Cd2Zn3Te5 (I-4m2), +3.6% shear strain between [100] and [001] by SOGGA → strain energy 3.051 meV atom⁻¹, σ_shear 0.904 GPa
Na2SnZrSe2S2 (P2/m) by DFT-PBEsol → Voigt–Reuss–Hill shear modulus 27.20 GPa, Young's modulus (Voigt–Reuss–Hill average) 66.92 GPa, maximum zone-centre phonon frequency ω_max of the modelled cell 266.3 cm-1, Na2SnZrSe4–Na2SnZrS4 mixing energy (P2/m endmembers as reference) 13.27 meV atom⁻¹, Poisson's ratio (Hill) 0.230, longitudinal sound speed in the polycrystalline material 4.231 km/s